DFT results

Au5Zn4Ge (P4/mmm), (110) surface, 9.1 Å film by HISS (remark: doubtful: it includes the strain energy of another functional's geometry) → surface energy σ 0.72 J/m^2
NaFeGe2O6 (C2/c), (001) face, 10.5 Å film by HISS (remark: not the ground state; doubtful: it includes the strain energy of another functional's geometry) → surface energy σ 1.28 J/m^2
WPtNi2 (I-4m2), (100) face, 5.5 Å film by EAM (force field) → surface energy σ 2.23 J/m^2
PdCu4Zn5 (P4/mmm), (110) surface, 6.3 Å film by r2SCAN (remark: doubtful: the cells may differ in a second way, such as a distortion that only some of them made, so their differences needn't come from the stated change) → surface energy σ 1.30 J/m^2
ZrCoGe (Pnma), (010) face, 5.8 Å film by optPBE-vdW (remark: doubtful: it includes the strain energy of another functional's geometry) → surface energy σ 2.06 J/m^2
alpha-Sr2VO4, (100) face, 3.8 Å film by vdW-DF (remark: doubtful: it includes the strain energy of another functional's geometry) → surface energy σ 1.09 J/m^2
Ca3Au2AgIn3 (P-62m), (10-10) face, 13.7 Å film by WC (remark: doubtful: it includes the strain energy of another functional's geometry) → surface energy σ 1.10 J/m^2
CdSiN2 (Pna21), (010) face, 13.3 Å film by SCAN+rVV10 (remark: doubtful: it includes the strain energy of another functional's geometry) → surface energy σ 2.11 J/m^2
Ir3Co (R-3m), (11-20) face, 6.7 Å film by MACE-MPA-0 (machine-learned potential) → surface energy σ 2.69 J/m^2
Ra2AsI (R-3m), (11-20) face, 7.4 Å film by HSE06 → surface energy σ 0.51 J/m^2
CaAuBi (F-43m), (110) surface, 4.8 Å film by PBEsol → surface energy σ 0.71 J/m^2
InCrO3 (Pnma), (100) surface, 10.7 Å film by r2SCAN+rVV10 (remark: not the ground state; doubtful: it includes the strain energy of another functional's geometry) → surface energy σ 1.96 J/m^2
Ba2VS4 (I4/mmm), (100) face, 11.5 Å film by MACE-MPA-0 (machine-learned potential) → surface energy σ 0.43 J/m^2
Ag3CuAl2 (P4mm), (110) face, 8.6 Å film by PET-OMAD-S (machine-learned potential) → surface energy σ 1.14 J/m^2
Cd2HgSSe2 (P3m1), (11-20) face, 10.6 Å film by PBEsol → surface energy σ 0.30 J/m^2
LaGa3 (C2/m), (010) surface, 10.6 Å film by r2SCAN+SOC (remark: doubtful: it includes the strain energy of another functional's geometry) → surface energy σ 1.01 J/m^2
Tl3OAt (P63/mmc), (11-20) surface, 10.8 Å film by PBEsol → surface energy σ 0.17 J/m^2
Ti4MoBi (C2/m), (010) face, 6.8 Å film by LDA (remark: doubtful: it includes the strain energy of another functional's geometry) → surface energy σ 2.07 J/m^2
In3SbTe2 (IST) (Immm), (100) face, 6.5 Å film by r2SCAN+SOC (remark: doubtful: it includes the strain energy of another functional's geometry) → surface energy σ 0.46 J/m^2
TiW2Mn (F-43m), (110) face, 4.3 Å film by PBEsol → surface energy σ 2.97 J/m^2
PdNi3In6 (P3m1), (11-20) face, 4.4 Å film by r2SCAN → surface energy σ 1.00 J/m^2
CoAg3Cu2 (P3m1), (11-20) face, 5.4 Å film by PBEsol → surface energy σ 1.33 J/m^2
Y2SiSe (R-3m), (10-10) face, 4.7 Å film by PET-OMat-S (machine-learned potential) → surface energy σ 1.04 J/m^2
Mg4La2PtPd (Amm2), (010) surface, 10.7 Å film by PBEsol → surface energy σ 1.06 J/m^2